formula, symmetry, method, remark, result
In2Sc2N, "R-3m, #166", r2SCAN meta-GGA, -, degree of elongation of the equilibrium particle shape 1; flatness of the Wulff construction 1.25; area fraction of the dominant facet family in the Wulff shape 64 %; mean specific surface energy of the Wulff polyhedron 0.86 J/m2; formation energy of a 5 nm nanoparticle -0.904 eV/atom
Zr3Hf6CsN12, "C2/m, #12", r2SCAN meta-GGA, -, degree of elongation of the equilibrium particle shape 1; flatness of the Wulff construction 6.02; area fraction of the dominant facet family in the Wulff shape 73 %; mean specific surface energy of the Wulff polyhedron 0.56 J/m2
Pd5Fe2, "C2/c, #15", r2SCAN meta-GGA, -, degree of elongation of the equilibrium particle shape 1.01; flatness of the Wulff construction 1.04; area fraction of the dominant facet family in the Wulff shape 18 %; mean specific surface energy of the Wulff polyhedron 1.66 J/m2; formation energy of a 5 nm nanoparticle 0.060 eV/atom; Wulff crystal sphericity 0.95
Sn3In3Au6Mg3Li7Na2, "P3m1, #156", r²SCAN+rVV10, -, degree of elongation of the equilibrium particle shape 1; flatness of the Wulff construction 1.44; area fraction of the dominant facet family in the Wulff shape 39 %; mean specific surface energy of the Wulff polyhedron 0.70 J/m2; formation energy of a 5 nm nanoparticle -0.338 eV/atom; Wulff crystal sphericity 0.89
Nb30CsC15O6, "Cm, #8", r2SCAN meta-GGA, -, degree of elongation of the equilibrium particle shape 1; flatness of the Wulff construction 7.77; area fraction of the dominant facet family in the Wulff shape 81 %; mean specific surface energy of the Wulff polyhedron 0.70 J/m2; formation energy of a 5 nm nanoparticle -0.835 eV/atom; Wulff crystal sphericity 0.49
InHf2GeTe2, P-4m2, r²SCAN+rVV10, -, degree of elongation of the equilibrium particle shape 1; flatness of the Wulff construction 2.19; area fraction of the dominant facet family in the Wulff shape 49 %; mean specific surface energy of the Wulff polyhedron 0.88 J/m2; formation energy of a 5 nm nanoparticle -0.485 eV/atom; Wulff crystal sphericity 0.83
Sc35GeN32, "P4/mmm, #123", r2SCAN meta-GGA, -, degree of elongation of the equilibrium particle shape 1; flatness of the Wulff construction 1.14; area fraction of the dominant facet family in the Wulff shape 62 %; mean specific surface energy of the Wulff polyhedron 1.27 J/m2; formation energy of a 5 nm nanoparticle -1.938 eV/atom; Wulff crystal sphericity 0.81
CuGd3O6, "P-1, #2", r²SCAN+U, -, degree of elongation of the equilibrium particle shape 1.09; flatness of the Wulff construction 1.21; area fraction of the dominant facet family in the Wulff shape 30 %; mean specific surface energy of the Wulff polyhedron 1.08 J/m2; formation energy of a 5 nm nanoparticle -2.898 eV/atom
Mo6ZnS14Cl10, "R3m, #160", r²SCAN+D4, -, degree of elongation of the equilibrium particle shape 1; formation energy of a 5 nm nanoparticle -0.856 eV/atom
AlPrO3, "R-3c, #167", r2SCAN meta-GGA, -, degree of elongation of the equilibrium particle shape 1; flatness of the Wulff construction 1; area fraction of the dominant facet family in the Wulff shape 35 %; mean specific surface energy of the Wulff polyhedron 1.62 J/m2; formation energy of a 5 nm nanoparticle -3.419 eV/atom; Wulff crystal sphericity 0.96
GdBaO3, "R-3c, #167", r2SCAN meta-GGA, with most of the surface rearranged, degree of elongation of the equilibrium particle shape 1; flatness of the Wulff construction 1; area fraction of the dominant facet family in the Wulff shape 40 %; mean specific surface energy of the Wulff polyhedron 0.61 J/m2; formation energy of a 5 nm nanoparticle -2.858 eV/atom; Wulff crystal sphericity 0.95
CdHg2TeSe2, "Cmc21, #36", r²SCAN+rVV10, -, degree of elongation of the equilibrium particle shape 1.42; flatness of the Wulff construction 1.05; area fraction of the dominant facet family in the Wulff shape 26 %; mean specific surface energy of the Wulff polyhedron 0.32 J/m2; formation energy of a 5 nm nanoparticle -0.257 eV/atom; Wulff crystal sphericity 0.91
K2BaGa4Si8Te24, P422, r²SCAN+rVV10, -, degree of elongation of the equilibrium particle shape 2.84; flatness of the Wulff construction 1; area fraction of the dominant facet family in the Wulff shape 39 %; mean specific surface energy of the Wulff polyhedron 0.25 J/m2; formation energy of a 5 nm nanoparticle -0.280 eV/atom; Wulff crystal sphericity 0.83
Sc5GeTa18S36, "P312, #149", r²SCAN+rVV10, -, degree of elongation of the equilibrium particle shape 1; flatness of the Wulff construction 5.13; area fraction of the dominant facet family in the Wulff shape 73 %; mean specific surface energy of the Wulff polyhedron 0.65 J/m2; formation energy of a 5 nm nanoparticle -1.339 eV/atom; Wulff crystal sphericity 0.61
Y2LiKGe2S6, "P21/m, #11", r²SCAN+rVV10, -, degree of elongation of the equilibrium particle shape 1.59; flatness of the Wulff construction 1.56; area fraction of the dominant facet family in the Wulff shape 45 %; mean specific surface energy of the Wulff polyhedron 0.34 J/m2; formation energy of a 5 nm nanoparticle -1.424 eV/atom; Wulff crystal sphericity 0.81
Zr5TlB8Bi, "P-6m2, #187", r²SCAN+rVV10, -, degree of elongation of the equilibrium particle shape 1; flatness of the Wulff construction 7.31; area fraction of the dominant facet family in the Wulff shape 77 %; mean specific surface energy of the Wulff polyhedron 0.82 J/m2
Fe9LaSi4, "I4/mcm, #140", r2SCAN meta-GGA, -, degree of elongation of the equilibrium particle shape 1; flatness of the Wulff construction 1.04; mean specific surface energy of the Wulff polyhedron 1.94 J/m2; formation energy of a 5 nm nanoparticle -0.087 eV/atom; Wulff crystal sphericity 0.99
Sn2RbAs2, "P-3m1, #164", r²SCAN+rVV10, with most of the surface rearranged, degree of elongation of the equilibrium particle shape 1.2; flatness of the Wulff construction 1; area fraction of the dominant facet family in the Wulff shape 48 %; mean specific surface energy of the Wulff polyhedron 0.39 J/m2; formation energy of a 5 nm nanoparticle -0.230 eV/atom; Wulff crystal sphericity 0.90
Sr3Ir2O7, P2/c, r2SCAN meta-GGA, -, degree of elongation of the equilibrium particle shape 1.02; area fraction of the dominant facet family in the Wulff shape 43 %; mean specific surface energy of the Wulff polyhedron 0.92 J/m2
AlTa3C, "Cmcm, #63", r2SCAN meta-GGA, -, degree of elongation of the equilibrium particle shape 1.06; flatness of the Wulff construction 1.07; area fraction of the dominant facet family in the Wulff shape 42 %; mean specific surface energy of the Wulff polyhedron 2.58 J/m2; formation energy of a 5 nm nanoparticle -0.202 eV/atom; Wulff crystal sphericity 0.92
Hf4CN2, C2/m, r2SCAN meta-GGA, -, degree of elongation of the equilibrium particle shape 1.01; flatness of the Wulff construction 1.2; area fraction of the dominant facet family in the Wulff shape 28 %; mean specific surface energy of the Wulff polyhedron 2.14 J/m2; formation energy of a 5 nm nanoparticle -1.139 eV/atom; Wulff crystal sphericity 0.91
Zr10ON10, P3, r2SCAN meta-GGA, with most of the surface rearranged, degree of elongation of the equilibrium particle shape 1; flatness of the Wulff construction 2.37; area fraction of the dominant facet family in the Wulff shape 51 %; mean specific surface energy of the Wulff polyhedron 1.40 J/m2; formation energy of a 5 nm nanoparticle -1.851 eV/atom; Wulff crystal sphericity 0.81
NaHf8Cu4Si8As4Te2Se2Cl, P4/nmm, r²SCAN+rVV10, -, degree of elongation of the equilibrium particle shape 1; area fraction of the dominant facet family in the Wulff shape 78 %; mean specific surface energy of the Wulff polyhedron 0.56 J/m2
CsRbNi12In14, P-3m1, r²SCAN+rVV10, -, degree of elongation of the equilibrium particle shape 1; flatness of the Wulff construction 9.71; area fraction of the dominant facet family in the Wulff shape 84 %; mean specific surface energy of the Wulff polyhedron 0.29 J/m2; Wulff crystal sphericity 0.44
Mn5KGe3, "P4/nmm, #129", r2SCAN meta-GGA, -, degree of elongation of the equilibrium particle shape 1; flatness of the Wulff construction 2.25; area fraction of the dominant facet family in the Wulff shape 54 %; mean specific surface energy of the Wulff polyhedron 0.62 J/m2; formation energy of a 5 nm nanoparticle -0.007 eV/atom; Wulff crystal sphericity 0.82
OsK2F6, "P-3m1, #164", r2SCAN meta-GGA, -, degree of elongation of the equilibrium particle shape 1; flatness of the Wulff construction 1.19; area fraction of the dominant facet family in the Wulff shape 45 %; mean specific surface energy of the Wulff polyhedron 0.23 J/m2; formation energy of a 5 nm nanoparticle -2.491 eV/atom; Wulff crystal sphericity 0.92
MgBaSi4O10, "P4/ncc, #130", r2SCAN meta-GGA, with most of the surface rearranged, degree of elongation of the equilibrium particle shape 1; Wulff crystal sphericity 0.85
KHf2Se4, Pnma, r²SCAN+rVV10, -, degree of elongation of the equilibrium particle shape 1.25; flatness of the Wulff construction 1.1; area fraction of the dominant facet family in the Wulff shape 32 %; mean specific surface energy of the Wulff polyhedron 0.59 J/m2; formation energy of a 5 nm nanoparticle -1.412 eV/atom; Wulff crystal sphericity 0.91
CsMg2B5F20, "C2/m, #12", r2SCAN meta-GGA, -, degree of elongation of the equilibrium particle shape 1.85; flatness of the Wulff construction 2.22; area fraction of the dominant facet family in the Wulff shape 51 %; mean specific surface energy of the Wulff polyhedron 0.15 J/m2; formation energy of a 5 nm nanoparticle -3.258 eV/atom; Wulff crystal sphericity 0.69
Ru2Ba5O10, "P63/mmc, #194", r2SCAN meta-GGA, -, degree of elongation of the equilibrium particle shape 1.15; flatness of the Wulff construction 1; area fraction of the dominant facet family in the Wulff shape 74 %; mean specific surface energy of the Wulff polyhedron 0.68 J/m2; formation energy of a 5 nm nanoparticle -2.257 eV/atom; Wulff crystal sphericity 0.91
La2SiO5, P21/c, r2SCAN meta-GGA, -, degree of elongation of the equilibrium particle shape 1.1; flatness of the Wulff construction 1.16; area fraction of the dominant facet family in the Wulff shape 28 %; mean specific surface energy of the Wulff polyhedron 0.88 J/m2; formation energy of a 5 nm nanoparticle -3.491 eV/atom; Wulff crystal sphericity 0.86
MgSeO4, "Cmcm, #63", r2SCAN meta-GGA, -, degree of elongation of the equilibrium particle shape 1.01; flatness of the Wulff construction 1.33; area fraction of the dominant facet family in the Wulff shape 42 %; mean specific surface energy of the Wulff polyhedron 0.61 J/m2; formation energy of a 5 nm nanoparticle -1.507 eV/atom; Wulff crystal sphericity 0.91